Simulation summary

## a-InGaZnO (In:Ga:Zn = 2:3:1), O atom (bonded to 2 In and 2 Ga at 1.87 to 2.40 Å), defect-free, quenched sample 3
LAK on r²SCAN geometries results
remark: such values missed their lab check; a learned potential made the glass; the sign means little, as η is near 1
C_Q (e²qQ/h) of ¹⁷O: 2.31 MHz

## a-InGaZnO (In:Ga:Zn = 5:1:6), O atom (bonded to 2 In and 1 Ga; 2.47 Å from the defect) at an O vacancy with one H 2.5 Å away (charge -1; as H on metal; the missing O was bonded to 3 In; the metals nearest to the vacant site are In at 1.9 Å, In at 2.2 Å, In at 2.4 Å, In at 2.5 Å and Ga at 3.6 Å)
LAK on r²SCAN geometries results
remark: such values missed their lab check; a learned potential made the glass; it may ionize in a larger cell; metals trap two of the electrons, and in HSE06 such forms are almost never as stable as charge +1; includes a lasting rearrangement of the glass
C_Q (e²qQ/h) of ¹⁷O: 4.85 MHz

## amorphous oxide of In and Ga in the atomic ratio 1:2, O atom (bonded to 2 In and 1 Ga; 2.47 Å from the defect) at an O vacancy (charge 0; the missing O was bonded to 3 In and 1 Ga; nearest metals In at 1.7 Å, Ga at 2.1 Å, In at 2.3 Å, In at 2.4 Å and Ga at 3.0 Å)
LAK on r²SCAN geometries results
remark: such values missed their lab check; a learned potential made the glass
C_Q (e²qQ/h) of ¹⁷O: 6.05 MHz

## a-InGaZnO (In:Ga:Zn = 4:1:1), O atom (bonded to 2 In and 2 Zn; 3.13 Å from the defect) at interstitial H (charge -1; as a hydroxyl; nearest metals In at 2.6 Å, In at 2.7 Å, In at 2.8 Å, Zn at 3.2 Å and In at 3.2 Å)
LAK on r²SCAN geometries results
remark: such values missed their lab check; a learned potential made the glass; it may ionize in a larger cell; metals trap two of the electrons, and in HSE06 such forms are almost never as stable as charge +1
C_Q (e²qQ/h) of ¹⁷O: -2.23 MHz

## amorphous oxide of Ga and Zn in the atomic ratio 1:1, O atom (bonded to 1 Ga and 3 Zn at 1.87 to 2.03 Å), defect-free, quenched sample 5
LAK on r²SCAN geometries results
remark: such values missed their lab check; a learned potential made the glass
C_Q (e²qQ/h) of ¹⁷O: -1.11 MHz

## amorphous Ga-Zn oxide (Ga:Zn = 2:1), O atom (bonded to 1 Ga and 3 Zn; 2.44 Å from the defect) at an O vacancy holding one H (charge +1; as H on metal; the missing O was bonded to 2 Ga and 1 Zn; nearest metals Ga at 1.7 Å, Zn at 2.0 Å, Ga at 2.5 Å, Zn at 2.9 Å and Ga at 3.1 Å)
HSE06 on r²SCAN geometries results
remark: such values missed their lab check; a learned potential made the glass; includes a lasting rearrangement of the glass
C_Q (e²qQ/h) of ¹⁷O: 3.54 MHz

## a-InGaZnO (In:Ga:Zn = 2:1:3), O atom (bonded to 1 In and 3 Zn at 1.93 to 2.14 Å), defect-free, quenched sample 5
r²SCAN with semicore states results
remark: such values missed their lab check; a learned potential made the glass
C_Q (e²qQ/h) of ¹⁷O: -1.53 MHz

## amorphous Ga-Zn oxide (Ga:Zn = 1:5), O atom (bonded to 1 Ga and 2 Zn at 1.87 to 1.95 Å), defect-free, quenched sample 7
LAK on r²SCAN geometries results
remark: such values missed their lab check; a learned potential made the glass
C_Q (e²qQ/h) of ¹⁷O: 4.32 MHz

## a-InGaZnO (In:Ga:Zn = 1:4:1), O atom (bonded to 1 In and 2 Ga; to 1 In and 3 Ga without the defect; 2.12 Å from the defect) at an O vacancy holding one H (charge +1; as H on metal; the missing O was bonded to 1 In, 1 Ga and 2 Zn; nearest metals Zn at 1.9 Å, Zn at 1.9 Å, In at 2.2 Å, Ga at 2.5 Å and Ga at 3.6 Å)
HSE06 on r²SCAN geometries results
remark: such values missed their lab check; a learned potential made the glass
C_Q (e²qQ/h) of ¹⁷O: 5.52 MHz

## a-InGaZnO (In:Ga:Zn = 1:2:1), O atom (bonded to 1 Ga and 2 Zn; 3.53 Å from the defect) at an O vacancy (charge +2; the missing O was bonded to 1 In, 1 Ga and 1 Zn; nearest metals Ga at 1.9 Å, Zn at 2.1 Å, In at 3.0 Å, In at 3.1 Å and In at 3.4 Å)
DFT-r2SCAN results
remark: such values missed their lab check; a learned potential made the glass; the structure isn't a minimum in HSE06; includes a lasting rearrangement of the glass
C_Q (e²qQ/h) of ¹⁷O: 5.41 MHz
EFG asymmetry parameter η: 0.57

## amorphous oxide of In and Zn in the atomic ratio 1:5, O atom (bonded to 1 In and 3 Zn; 2.93 Å from the defect) at an O vacancy holding two H (charge 0; as two H on metals; the missing O was bonded to 2 In and 2 Zn; nearest metals Zn at 2.1 Å, Zn at 2.1 Å, In at 2.2 Å, In at 2.8 Å and Zn at 3.2 Å)
LAK on r²SCAN geometries results
remark: such values missed their lab check; a learned potential made the glass
C_Q (e²qQ/h) of ¹⁷O: -3.09 MHz

## amorphous oxide of In and Zn in the atomic ratio 2:1, O atom (bonded to 4 In; 2.82 Å from the defect) at an O vacancy with one H 3.1 Å away (charge -1; as H on metal; the missing O was bonded to 3 In; the metals nearest to the vacant site are In at 1.5 Å, In at 2.1 Å, In at 2.4 Å, Zn at 2.4 Å and In at 3.6 Å)
LAK on r²SCAN geometries results
remark: such values missed their lab check; a learned potential made the glass; it may ionize in a larger cell; metals trap two of the electrons, and in HSE06 such forms are almost never as stable as charge +1; includes a lasting rearrangement of the glass
C_Q (e²qQ/h) of ¹⁷O: 1.82 MHz

## a-InGaZnO (In:Ga:Zn = 3:1:2), O atom (bonded to 1 In, 1 Ga and 2 Zn; 2.47 Å from the defect) at interstitial H (charge -1; as H on metal; nearest metals In at 1.9 Å, In at 2.0 Å, Zn at 2.3 Å, Zn at 2.8 Å and In at 3.2 Å)
DFT-r2SCAN results
remark: such values missed their lab check; a learned potential made the glass; usually not the lowest form at this charge
C_Q (e²qQ/h) of ¹⁷O: 2.25 MHz
EFG asymmetry parameter η: 0.61

## amorphous In-Ga-Zn oxide (In:Ga:Zn = 3:2:1), O atom (bonded to 4 In; 2.63 Å from the defect) at an O vacancy (charge 0; the missing O was bonded to 4 In; nearest metals In at 1.7 Å, In at 2.1 Å, In at 2.1 Å, In at 2.3 Å and Ga at 3.3 Å)
HSE06 on r²SCAN geometries results
remark: such values missed their lab check; a learned potential made the glass
C_Q (e²qQ/h) of ¹⁷O: 2.69 MHz

## a-InGaZnO (In:Ga:Zn = 1:1:4), O atom (bonded to 2 In and 2 Zn; 3.78 Å from the defect) at interstitial H (charge +1; as a hydroxyl; nearest metals Zn at 2.4 Å, Zn at 2.4 Å, Zn at 2.5 Å, Zn at 2.7 Å and In at 2.7 Å)
LAK on r²SCAN geometries results
remark: such values missed their lab check; a learned potential made the glass
C_Q (e²qQ/h) of ¹⁷O: -2.71 MHz

## amorphous oxide of Ga and Zn in the atomic ratio 1:2, O atom (bonded to 4 Zn; 2.87 Å from the defect) at interstitial H (charge -1; as a hydroxyl; nearest metals Zn at 2.5 Å, Zn at 2.6 Å, Ga at 2.7 Å, Zn at 2.7 Å and Ga at 2.7 Å)
LAK on r²SCAN geometries results
remark: such values missed their lab check; a learned potential made the glass; metals trap two of the electrons, and in HSE06 such forms are almost never as stable as charge +1; includes a lasting rearrangement of the glass
C_Q (e²qQ/h) of ¹⁷O: -1.84 MHz

## a-InGaZnO (In:Ga:Zn = 10:1:1), O atom (bonded to 2 In, 1 Ga and 1 Zn; 3.29 Å from the defect) at an O vacancy holding one H (charge +1; as H on metal; the missing O was bonded to 3 In and 1 Ga; nearest metals Ga at 1.8 Å, In at 2.2 Å, In at 2.5 Å, In at 2.8 Å and In at 3.6 Å)
DFT-r2SCAN results
remark: such values missed their lab check; a learned potential made the glass; the structure isn't a minimum in HSE06
C_Q (e²qQ/h) of ¹⁷O: 1.91 MHz
EFG asymmetry parameter η: 0.78

## amorphous oxide of In and Zn in the atomic ratio 5:1, O atom (bonded to 3 In; 3.75 Å from the defect) at interstitial H (charge -1; as a hydroxyl; nearest metals Zn at 2.2 Å, In at 2.4 Å, In at 2.5 Å, In at 2.7 Å and In at 3.1 Å)
HSE06 on r²SCAN geometries results
remark: such values missed their lab check; a learned potential made the glass; the structure isn't a minimum in HSE06; it may ionize in a larger cell; metals trap two of the electrons, and in HSE06 such forms are almost never as stable as charge +1; includes a lasting rearrangement of the glass
C_Q (e²qQ/h) of ¹⁷O: 5.98 MHz

## amorphous oxide of In and Zn in the atomic ratio 1:2, O atom (bonded to 3 In and 1 Zn; 3.57 Å from the defect) at interstitial H (charge +1; as a hydroxyl; nearest metals Zn at 2.3 Å, Zn at 2.5 Å, In at 2.7 Å, In at 2.7 Å and In at 2.7 Å)
DFT-r2SCAN results
remark: such values missed their lab check; a learned potential made the glass; the sign means little, as η is near 1
C_Q (e²qQ/h) of ¹⁷O: -1.79 MHz
EFG asymmetry parameter η: 0.94

## a-InGaZnO (In:Ga:Zn = 2:1:2), O atom (bonded to 3 In; 3.53 Å from the defect) at an O vacancy (charge 0; the missing O was bonded to 2 In, 1 Ga and 1 Zn; nearest metals Zn at 1.5 Å, Ga at 1.6 Å, In at 2.7 Å, In at 2.7 Å and Zn at 3.2 Å)
DFT-r2SCAN results
remark: such values missed their lab check; a learned potential made the glass
C_Q (e²qQ/h) of ¹⁷O: 3.95 MHz
EFG asymmetry parameter η: 0.24

## amorphous oxide of In and Ga in the atomic ratio 1:5, O atom (bonded to 1 In and 3 Ga; 2.73 Å from the defect) at an O vacancy holding two H (charge +2; as one H on metal and a hydroxyl; the missing O was bonded to 3 Ga; nearest metals Ga at 1.9 Å, Ga at 2.2 Å, Ga at 2.3 Å, In at 3.5 Å and Ga at 3.7 Å)
DFT-r2SCAN results
remark: such values missed their lab check; a learned potential made the glass
C_Q (e²qQ/h) of ¹⁷O: 4.33 MHz
EFG asymmetry parameter η: 0.78

## amorphous In-Ga-Zn oxide (In:Ga:Zn = 3:1:1), O atom (of a hydroxyl; neighbours Ga at 1.88 Å (which has 4 O), Ga at 2.02 Å (5 O); H at 0.975 Å; 0.97 Å from the defect) at interstitial H (charge -1; as a hydroxyl; nearest metals Ga at 2.4 Å, Ga at 2.4 Å, In at 3.0 Å, In at 3.0 Å and Zn at 3.3 Å)
LAK on r²SCAN geometries results
remark: such values missed their lab check; a learned potential made the glass; metals trap two of the electrons, and in HSE06 such forms are almost never as stable as charge +1; includes a lasting rearrangement of the glass; the sign means little, as η is near 1
C_Q (e²qQ/h) of ¹⁷O: 6.49 MHz
EFG asymmetry parameter η: 0.97

## amorphous In-Ga oxide (In:Ga = 2:1), O atom (bonded to 3 In and 1 Ga; 3.64 Å from the defect) at interstitial H (charge -1; as a hydroxyl; nearest metals In at 2.8 Å, In at 2.9 Å, Ga at 2.9 Å, In at 3.0 Å and In at 3.1 Å)
LAK on r²SCAN geometries results
remark: such values missed their lab check; a learned potential made the glass; metals trap two of the electrons, and in HSE06 such forms are almost never as stable as charge +1; includes a lasting rearrangement of the glass
C_Q (e²qQ/h) of ¹⁷O: -0.92 MHz

## amorphous In-Ga-Zn oxide (In:Ga:Zn = 2:1:1), O atom (bonded to 4 In; 3.34 Å from the defect) at an O vacancy holding one H (charge -1; as H on metal; the missing O was bonded to 1 In, 1 Ga and 1 Zn; nearest metals Zn at 1.5 Å, Ga at 1.8 Å, In at 2.0 Å, Ga at 2.7 Å and Zn at 3.5 Å)
HSE06 on r²SCAN geometries results
remark: such values missed their lab check; a learned potential made the glass; the structure isn't a minimum in HSE06; it may ionize in a larger cell; metals trap two of the electrons, and in HSE06 such forms are almost never as stable as charge +1
C_Q (e²qQ/h) of ¹⁷O: -1.08 MHz